Calculated properties

We ran r2SCAN+rVV10 on a free-standing (111) slab of polar orthorhombic (Pca21) HfO<sub>2</sub> with 6 cation layers (polar axis c, with 1 × (OH⁻ added on the positive face and H⁺ added on the negative face), doped with 1 Ti for Hf per 45 Å² cell, dopants in the outermost cation layer at the polarization's positive face) (remark: not checked against measurements; sensitive to the arrangement of H) and found that its Δ[E<sub>vac</sub>(+P face) − E<sub>vac</sub>(−P face)] on doping is 0.02 eV.
We ran PBEsol on r2SCAN+rVV10 geometries on a free-standing (001) slab of polar orthorhombic (Pca21) ZrO<sub>2</sub> with 6 cation layers (polar axis c, 1×2 cell, with 2 × (OH⁻ added on the positive face and H⁺ added on the negative face), doped with 1 N for O and 1 F for O per 53 Å² cell, dopants in the outermost cation layer at the polarization's positive face) (remark: not checked against measurements; includes a lasting rearrangement of the host; sensitive to the arrangement of H) and found that its Δ[E<sub>vac</sub>(+P face) − E<sub>vac</sub>(−P face)] on doping is -0.49 eV.